Computed values

amorphous ternary oxide containing gallium and zinc in a mole ratio of 5 to 1, O atom (bonded to 3 Ga at 1.86 to 1.99 Å), pristine structure from quench run 5 by HSE06 on r²SCAN geometries (remark: such values missed their lab check; a learned potential made the glass) → nuclear quadrupole coupling constant C_Q of ¹⁷O 5.87 MHz
In-Ga-Zn oxide (amorphous, 1:4:1 metal atomic ratio), O atom (bonded to 2 Ga and 1 Zn; 3.09 Å from the defect) at an O vacancy (charge 0; the missing O was bonded to 3 Ga; nearest metals Ga at 2.2 Å, Ga at 2.3 Å, Ga at 2.3 Å, Zn at 2.8 Å and Ga at 3.1 Å) by LAK on r²SCAN geometries (remark: such values missed their lab check; a learned potential made the glass; includes a lasting rearrangement of the glass) → nuclear quadrupole coupling constant C_Q of ¹⁷O -4.81 MHz